Computed values

BAs:Se (F-43m, N_Se = 5.7×10²⁰ cm⁻³, 1.56% of As sites), neutral dopants on a regular lattice, r2SCAN cell of the dopant-free crystal, SOC off by LAK on r2SCAN geometries (remark: the same calculation in HSE06 missed its lab check) -> calculated Δ(E_C − E_V) on doping for the host-like band edges -0.030 eV
intact Si-O bond near the HfO2/SiO2/Si(110) interface, 1.0 Å into the amorphous SiO2 from interface 1, the upper (110) face of Si against SiO2, total charge 0, reaction: among the atoms of Si-O + HF, a step that breaks O-H and F-H and forms O-H, Si-F, O-Hf and Si-F by RPBE (remark: one path at one site in one model; a more direct path may be much lower; not checked against measurements) -> relative energy of the transition state (zero: separated neutral site and HF gas molecule) 1.37 eV
buckled-dimer Si0.5Ge0.5(100)p(2×2) surface without adsorbates, C atom (in C4H10AlO; bonded to 3 H and Al) of reacted AlMe2(OiPr) (split into C4H10AlO (on Ge and Si) and CH3 (on Si)), surface coverage 0.82 nm⁻² by r2SCAN ΔSCF on r2SCAN+rVV10 geometries (remark: its lab check passed, but had no case like this; one random arrangement of the alloy; other products may be lower) -> E_B(C 1s) (adsorbate-free surface E_vac = 0, calibrated to one experimental line) 288.87 eV
beta-gallium oxide [No. 12], defect pair of Li at the Ga position and Si at the Ga position, charge 0, spin 1/2, on the Ga site with 4 O at a mean 1.84 Å and the Ga site with 4 O at a mean 1.84 Å, about C1 symmetry, nucleus: Si with 4 O at 1.60 to 1.67 Å, part of the defect, 4.64 Å from the atom with the most spin by r2SCAN on HSE06 geometries (remark: the isotropic part lacks core polarization) -> isotropic hyperfine constant a(²⁹Si) 0.12 MHz, ²⁹Si dipolar hyperfine coupling T (A∥ = a_iso + 2T) -0.12 MHz
adsorbate-free Pt (111) facet, surface Pt atom (bonded to 9 Pt, and to Ti of the adsorbate; 0.2 Å above the adsorbate-free surface's top heavy atom; one of 2 alike) beside the adsorbed product of the step TiCl3* → TiCl2* + Cl* (earlier: TiCl4 dissociates at its bond to Cl), surface coverage 0.94 nm⁻² by PBEsol ΔSCF on r2SCAN+rVV10 geometries (remark: its lab check passed, but had no case like this; the program warned about the relaxation's electronic state; the product may have lower forms) -> BE(Pt 4f7/2) relative to the Fermi edge with single-line experimental calibration 71.40 eV, Pt 4f7/2 binding energy shift relative to the substrate peak 0.34 eV
aqueous [Pb(C10H12N2O8)]²⁻, roughly trigonal prismatic, singlet, ligand bound by 2 amine N and 4 carboxyl O; ligand, in any protonation state: ethylenediaminetetraacetate by B3LYP-D4/C-PCM with no outer waters -> largest harmonic vibrational wave number ν̃ 3127 cm-1
W (tungsten) [No. 229], ordered alloy with Ag substituting for 1 of 16 W atoms, neutral W15Ag supercell, space group Pm-3m, uniaxial tension along [100], transverse stresses relaxed by r2SCAN -> true axial stress σ_t under 1% tensile strain 3.59 GPa, true axial stress σ_t under 2.5% tensile strain 8.48 GPa, true axial stress σ_t under 5% tensile strain 15.2 GPa, true axial stress σ_t under 7.5% tensile strain 20.2 GPa, true axial stress σ_t under 10% tensile strain 22.8 GPa, true axial stress σ_t under 12.5% tensile strain 23.5 GPa
reaction 1/2 [ScCl3]2(g) + 4 SiH3N(CH3)2(g) → ScSi(s) + 4 CH3NCH2(g) + 3 SiH3Cl(g) + 7/2 H2(g) by ωB97M-V with measured sublimation enthalpies and rev-vdW-DF2's formation energy of the solid (remark: this method missed its lab check) -> ΔH_298K for the reaction 6.62 eV
a-In2O3, O atom (bonded to 3 In; 3.11 Å from the defect) at an O vacancy (charge +2; the missing O was bonded to 3 In; nearest metals In at 2.1 Å, In at 2.2 Å, In at 2.5 Å, In at 3.4 Å and In at 3.8 Å) by HSE06 on r2SCAN geometries (remark: such values missed their lab check; a learned potential made the glass) -> nuclear quadrupole coupling constant C_Q of ¹⁷O 5.33 MHz
Mo(CO)6 adsorbed on Si-terminated tetragonal MoSi2(112) precovered with 4.8 I per nm², 1.65 nm² cell by rev-vdW-DF2 (remark: this method missed its lab check on clean surfaces; an adsorbed state may be short-lived; it binds differently on the clean surface) -> coverage-induced change in adsorption energy from the clean surface (positive if weaker) 0.17 eV
tetragonal (P42/nmc) ZrO2 with Al on 6.25% of the cation sites and H on 3.12% of the anion sites, stress-free, one quasi-random Zr30Al2O62H2 cell by r2SCAN (remark: not checked against measurements) -> ⟨ε_∞⟩ 4.97
non-crystalline In-Zn oxide of metal composition In:Zn = 1:1, In atom (bonded to 5 O; 3.67 Å from the defect) at an O vacancy with one H 3.6 Å away (charge -1; as H on metal; the missing O was bonded to 1 In and 3 Zn; the metals nearest to the vacant site are In at 2.0 Å, Zn at 2.1 Å, In at 2.4 Å, In at 2.6 Å and Zn at 3.1 Å) by r2SCAN (remark: such values missed their lab check, which had only other elements; a learned potential made the glass; it may ionize in a larger cell; metals trap two of the electrons, and in HSE06 such forms are almost never as stable as charge +1) -> C_Q(¹¹⁵In) -172 MHz, asymmetry parameter of the nuclear quadrupole interaction 0.34
one chlorine atom introduced into the amorphous Ru37Ta37N26 structure, mean across supercells, quantum tunneling not included by RPBE + harmonic transition-state theory on rescaled r2SCAN geometries and vibrations (remark: not checked against measurements; a most stable site has a host atom moved to another place, and a lower one may have been missed; an unconverged hop may be higher; a site's energy may be too low, if the glass itself settled; leaves out a cell with no converged saddle; for H in metallic glasses such barriers are mostly above the measured ones; a learned potential made the glass; may be off by several orders of magnitude) -> log10 of the diffusion coefficient in m²/s at 25 °C -61.5, log10 of the diffusion coefficient in m²/s at 100 °C -50.6, log10 of the diffusion coefficient in m²/s at 400 °C -31.2
GeSe2 (amorphous), reaction Se-Se + HBr → Se-Br + H-Se of one molecule with one Se-Se bond, at a representative 2.35 Å bond whose attacked Se binds 1 Se and 1 Ge and whose leaving Se binds 1 Se and 1 Ge at 91° to the bond by transition-state theory on r2SCAN+rVV10 (remark: not checked against measurements; a learned potential made the glass; no tunnelling or back reaction) -> common logarithm of the preexponential factor A in s⁻¹ (T = 25 °C, zero-point contribution included) 12.0, log10 of the reaction rate constant k in s⁻¹ at 400 °C, starting from the molecular precursor state beside the bond 2.6, common logarithm of the preexponential factor A in s⁻¹ (T = 400 °C, zero-point contribution included) 12.2, log10 of the reaction rate constant k in s⁻¹ at 900 °C, starting from the molecular precursor state beside the bond 6.7, common logarithm of the preexponential factor A in s⁻¹ (T = 900 °C, zero-point contribution included) 12.2
gaseous PH2(SH), name: (sulfanyl)phosphine by binary-encounter-Bethe (BEB) theory on G0W0 levels//ωB97X-D3(BJ) (remark: not checked against measurements) -> total electron-impact ionization cross section at 70 eV 8.89 Å², total electron-impact ionization cross section at 100 eV 8.23 Å², total electron-impact ionization cross section at 200 eV 6.07 Å², total electron-impact ionization cross section at 500 eV 3.36 Å², total electron-impact ionization cross section at 1000 eV 1.98 Å²
cleavage of the W–O bond by H3PO4 in water for the WO2(OH)-OWO2OH cluster model of WO3, extra explicit waters: 4, etchant: 1 M, path: new group binds to the metal first by ωB97M-V/C-PCM//B3LYP-D4 (remark: this method missed its lab check; includes the metal's uptake of water; the metal may hold too few waters; forms with a further bridge, which can be much lower, were left out) -> TS4 Gibbs energy ΔG referenced to the separate reactants at 25 °C (W–O bond rupture) -24.2 kJ/mol, relative Gibbs energy of the post-reaction complex (25 °C, separated reactants as zero) -70.6 kJ/mol
Cu [Fm-3m], ordered alloy with Zn on 1 of 16 Cu sites, neutral Cu15Zn cell of symmetry Im-3m, in tension along [110], other stresses relaxed by r2SCAN -> strain energy at 8.8% tensile strain 22.9 meV per atom, strain energy at 10% tensile strain 26.8 meV per atom
hydroxylated wurtzite ZnO(0001), with 5.6 bridging OH per nm², surface Zn atom (bonded to 3 O, and to O of the adsorbate; 1.2 Å below the adsorbate-free surface's top heavy atom; one of 2 alike) beside intact adsorbed HCOOH, coverage 0.92 per nm² by HSE06 ΔSCF on r2SCAN+rVV10 geometries (remark: the slab has an unscreened polarization field; the slab's own field lowers the top's lines by roughly 0.2 eV against the substrate's; its calibration, in a metal, may not carry over; at best metastable, as a reacted form is lower; a bond of the surface opens) -> E_B(Zn 2p3/2) (adsorbate-free surface E_vac = 0, calibrated to one experimental line) 1024.33 eV
reactant complex of the gas-phase insertion TaH3Cp2 + SiCl2 → TaH2(SiHCl2)Cp2, multiplicity: singlet by ωB97M-V//ωB97X-D3(BJ) (remark: not checked against measurements) -> enthalpy minus the summed enthalpies of the isolated reactants, all at 298 K -77.9 kJ/mol
silyl-transfer reaction IrCl(CO)3 + SiH2Cl2 → Ir(SiHCl2)(CO)3 + HCl in the gas phase by transition-state theory with Eckart tunneling on r2SCAN-D4//ωB97X-D3(BJ) (remark: not checked against measurements) -> log₁₀[k_∞(100 °C)/(cm³ molec⁻¹ s⁻¹)] -19.5, log₁₀[k_∞(200 °C)/(cm³ molec⁻¹ s⁻¹)] -18.5, log₁₀[k_∞(300 °C)/(cm³ molec⁻¹ s⁻¹)] -17.8, log₁₀[k_∞(400 °C)/(cm³ molec⁻¹ s⁻¹)] -17.4
Ag (silver) [No. 225], C_i migration by RPBE + harmonic transition-state theory on rescaled r2SCAN geometries and vibrations (remark: the same calculation in r2SCAN missed its lab check on diffusivities) -> log10 of the diffusion coefficient in m²/s at 100 °C -16.4, log10 of the diffusion coefficient in m²/s at 400 °C -11.4, log10 of the diffusion coefficient in m²/s at 800 °C -9.2, effective activation energy of diffusivity, −k_B d(ln D)/d(1/T), at 400 °C 0.82 eV, log10 D_0 (D_0 in m²/s, T = 400 °C) -5.3
4H-SiC [P63mc], Al on Si's site next to vanadium (V, which isn't a vacancy) on Si's site, in its lowest form at each charge by HSE06 (remark: the pair may not be bound; not checked against measurements) -> minimum eigenvalue of the elastic dipole tensor P(q = -2), electron chemical potential at the VBM (positive for a defect that expands the host) 13.8 eV, middle principal elastic dipole moment at charge -2, Fermi level at VBM (sign convention: positive expands the crystal) 13.8 eV, P_1 in the -2 charge state for E_F = E_v (elastic dipole principal values ordered P_1 ≥ P_2 ≥ P_3, positive for dilatation of the crystal) 17.0 eV
coherently strained Al0.25Ga0.75N on GaN(0001), N atom (bonded to 4 Ga at 1.94 to 1.96 Å; 3.2 Å from the defect's centre; 6.1 Å into the GaN from the interface at the N face (000-1) of GaN) at an N vacancy (charge 0; spin moment 1 μB; 6.2 Å into the GaN from the interface at the N face (000-1) of GaN) in a stack by HSE06 (remark: one small model of the interface; the alloy is an ordered stand-in) -> ground-state intrinsic atomic orbital (IAO) charge on the nitrogen atom -0.85 e
ferroelectric Pca2_1 Hf0.5Zr0.5O2(001) film sandwiched between Ti-terminated TiN(111) electrodes under short-circuit conditions, 8 cation planes thick, ordered alloy, rock-salt TiN strained to fit the film, abrupt single-domain model, polarization counted from cubic fluorite, with W in place of all the outermost cations and 1 O added for each outermost cation at its top interface, polarized toward the top interface by r2SCAN+rVV10 (remark: not checked against measurements) -> zero-field surface-normal polarization of the local structure at mid-thickness (cubic fluorite taken as P = 0) 64.9 μC cm⁻², relative change in out-of-plane lattice spacing from bulk to film center at the same in-plane lattice -0.6 %, avg. out-of-plane polar cation–anion offset (bulk) 0.29 angstrom
aqueous oxidation of the Ge-Ge bond of Ge(OH)2-Ge on an edge of a ten-atom cage cut from germanium and capped with H, as on a (100) face (a cluster model of germanium) by peracetic acid, 3 additional explicit water molecules, 1 M etchant, stepwise oxidation by ωB97M-V/SMD//B3LYP-D4 (remark: this method missed its lab check; probably too high, as this functional overestimates saddles with a long O-O bond) -> electronic energy of the third transition state relative to the separated reactants (2 Ge-O bonds form, Ge-Ge breaks and O-O breaks) 29.1 kJ/mol
[B(C2H4NO2)(C2H5NO2)(OH)2]⁰(aq), tetrahedral, singlet, ligand bound by 1 amine N and 1 carboxyl O, protonated at amine N; ligand, in any protonation state: glycinate by ωB97M-V/SMD//B3LYP-D4 with no outer waters -> B IAO atomic charge 0.88 e, IAO charge on the C2H5NO2 ligand 0.41 e, IAO charge on the C2H4NO2 ligand -0.49 e, mean IAO charge of the hydroxo ligands -0.40 e, IAO charge on the most positive H 0.402 e
N2H4 on the hfac-covered Rh(111) surface (1.3 hfac nm⁻²), 1.57 nm² cell, hfac: hexafluoroacetylacetonate by r2SCAN+rVV10//rev-vdW-DF2 (remark: the same calculation in rev-vdW-DF2 missed its lab check on clean surfaces; the slab's lower magnetic state isn't used) -> binding energy to the surface (negative if bound) -2.37 eV
amorphous In-Ga-Zn-O (In:Ga:Zn = 10:1:1), In atom (with a share of the trapped electrons; neighbours O at 2.09, 2.12, 2.12 and 2.20 Å; nearest metal Ga at 2.81 Å; 2.05 Å from the defect) at an O vacancy with one H 2.5 Å away (charge -1; as H on metal; the missing O was bonded to 3 In and 1 Ga; the metals nearest to the vacant site are Ga at 1.6 Å, In at 2.1 Å, In at 2.2 Å, In at 2.4 Å and In at 3.6 Å) by HSE06 ΔSCF on r2SCAN geometries (remark: not checked against measurements; a learned potential made the glass; the structure isn't a minimum in HSE06; metals trap two of the electrons, and in HSE06 such forms are almost never as stable as charge +1; without the cell's charged background, about 0.2 eV higher per unit of positive charge) -> In 3d XPS binding energy shift vs. the mean over In atoms in the defect-free film -0.18 eV
amorphous In-Ga-Zn-O (In:Ga:Zn = 2:1:3), In atom (with a share of the trapped electrons; neighbours O at 2.20, 2.28 and 2.45 Å; H at 2.43 Å; nearest metal Zn at 3.08 Å; 1.79 Å from the defect) at an O vacancy holding one H (charge -1; as H on metal; the missing O was bonded to 2 In, 1 Ga and 1 Zn; nearest metals In at 1.8 Å, In at 2.2 Å, Ga at 2.4 Å, Zn at 2.8 Å and Zn at 3.4 Å) by r2SCAN (remark: a learned potential made the glass; it may ionize in a larger cell; metals trap two of the electrons, and in HSE06 such forms are almost never as stable as charge +1; includes a lasting rearrangement of the glass) -> increase in s-electron count within the atomic sphere relative to the same atom without the defect 0.27
hydroxylated monoclinic HfO2(-111), with 2.3 terminal OH, 2.3 bridging OH and 2.3 H2O per nm², C atom (bonded to 2 H, C and S) of intact adsorbed EtSH, coverage 0.76 per nm² by HSE06 ΔSCF on r2SCAN+rVV10 geometries (remark: not checked against measurements) -> ΔBE(C 1s) relative to C bonded to 2 H, C and S in gaseous C2H5SH -0.91 eV
Pt at the Cu(111)/TaN(0001) coincidence interface with N-terminated WC-type TaN, Γ = 1/0.66 atoms/nm², 4:3 interface supercell, twisted by 30°, TaN lattice strained -0.6% and -0.6% by PBEsol (remark: the same calculation in r2SCAN missed its lab check; an idealized interface, with no sites tried inside the TaN; the fracture surfaces are metastable) -> change in ideal work of separation per segregant atom, Rice-Wang thermodynamic model, segregant on the TaN fracture surface (negative if embrittling) 2.49 eV
non-crystalline Hf0.5Zr0.5O2 layer over a non-crystalline SiO2 underlayer, O atom (bonded to 1 H at 0.97 Å and 3 Zr at 2.23 to 2.36 Å; bonded to the added H; 5.4 Å into the amorphous Hf0.5Zr0.5O2 from the interface) at interstitial H (charge +2; spin moment 1 μB; 5.0 Å into the amorphous Hf0.5Zr0.5O2 from the interface) in a stack by HSE06 ΔSCF (remark: atoms' shifts narrowly missed their lab check; one small model of the interface; the mean of any spin-split line) -> O 1s BE shift (reference: mean peak position inside the amorphous Hf0.5Zr0.5O2, defect absent) 2.14 eV